Calculated properties

When dissociation of adsorbed HCN into CN* and H* on Si-terminated NbSi2(10-12) is calculated with harmonic transition-state theory on optB88-vdW//rev-vdW-DF2 (remark: the same calculation in rev-vdW-DF2 missed its lab check on barriers; the surface itself rearranges; the barrier may be far too high, as the path may not begin at the reactant's lowest pose), the log10 of the forward rate constant in s⁻¹ (200 °C) is 2.6, the log10 of the forward rate constant in s⁻¹ (300 °C) is 4.6, the log10 of the forward rate constant in s⁻¹ (400 °C) is 6.0, the log10 of the backward rate constant in s⁻¹ (300 °C, per site at unit coverages) is 6.7 and the log10 of the reaction probability per collision from the gas (300 °C) is 0.0.

When the reaction W((CH3)3CN)2(N(CH3)2)2* → W((CH3)3CN)2(CH3NCH2)(N(CH3)2)* + H* on Si-terminated tetragonal WSi2(112) is calculated with harmonic transition-state theory on r2SCAN+rVV10//rev-vdW-DF2 (remark: the same calculation in rev-vdW-DF2 missed its lab check on barriers), the log10 of the forward rate constant in s⁻¹ (200 °C) is -5.9, the log10 of the forward rate constant in s⁻¹ (300 °C) is -2.5, the log10 of the forward rate constant in s⁻¹ (400 °C) is -0.2, the log10 of the backward rate constant in s⁻¹ (300 °C, per site at unit coverages) is -8.3 and the log10 of the reaction probability per collision from the gas (300 °C) is 0.0.

When the reaction SiCH2CHCH2(a) → CH2CHCH2(a) + Si(a) on CoSi2(111) (Si termination) is calculated with harmonic transition-state theory on rev-vdW-DF2 (remark: this method missed its lab check on barriers), the log10 of the forward rate constant in s⁻¹ (200 °C) is 7.0, the log10 of the forward rate constant in s⁻¹ (300 °C) is 8.0, the log10 of the forward rate constant in s⁻¹ (400 °C) is 8.6 and the log10 of the backward rate constant in s⁻¹ (300 °C, per site at unit coverages) is 9.8.

We ran harmonic transition-state theory on rev-vdW-DF2 on CH3N(C)CH2C* dissociation into CH3NC* and CH2C* on the Al/Co-terminated CoAl(110) surface (remark: this method missed its lab check on barriers) and found that its log10 of the forward rate constant in s⁻¹ (200 °C) is 4.2, its log10 of the forward rate constant in s⁻¹ (300 °C) is 6.0, its log10 of the forward rate constant in s⁻¹ (400 °C) is 7.3 and its log10 of the backward rate constant in s⁻¹ (300 °C, per site at unit coverages) is 2.5.